Calculated properties

compound & space group & functional & calculated smallest direct gap [eV] \\
\hline
ordered Cd0.75Zn0.25Se0.75Te0.25 & Pmm2 & HSE06 & 1.461 \\